PET-OMat-S (machine-learned potential) run on HfWSi (Pnma) finished: lowest optical phonon frequency at Γ (imaginary shown as negative) = 98.82 cm⁻¹
DSH run on WO3 (Pbcn), +0.5% uniaxial strain parallel to [100] finished: computed bandgap energy = 3.6 eV; vs expt.: unstrained WO3 (phase not stated): band gap = 2.8 eV (indirect, approximate)
DFT-r2SCAN run on SrPt2Au3 (P6/mmm) finished: lowest optical phonon frequency at Γ (imaginary shown as negative) = 45.91 cm⁻¹
SOGGA11-X run on B5N4P (I-4) finished: computed bandgap energy = 6.2 eV
DFT-HSE06 run on Ag2ZnPbS4 (I-4) finished: computed lowest direct band-gap energy E_dir = 0.842 eV, hole conductivity effective mass (directional harmonic mean) = 0.322 m₀
GW (G₀W₀@HSE06) run on SrPb4Se2S3 (Immm) finished: computed bandgap energy = 1.6 eV
DFT-PBEsol run on TiRhZn (C2/c) finished: bulk elastic modulus = 171 GPa
DFT-r2SCAN run on CsRbLiRhBr6 (P3m1) finished: lowest optical phonon frequency at Γ (imaginary shown as negative) = 36.67 cm⁻¹, ⟨ε_∞⟩ = 3.436, n_∞ (orientational average) = 1.854
DFT-HSE06 run on ErTlSe2 (R-3m) (remark: doubtful) finished: computed bandgap energy = 1.7 eV
DFT-PBEsol run on Ag4Li2InGa (P4/mmm) finished: formation energy per atom = -0.2 eV atom⁻¹
vdW-DF-cx run on Au4Al3 (I4/mmm), applied [110]–[001] shear of +1.8% finished: average DOS within approximately ±0.2 eV of the Fermi level = 0.168 states/eV per atom
DFT-r2SCAN run on ScTiAg4Al2 (P4/mmm) finished: intrinsic resistivity at 300 K = 20 μΩ·cm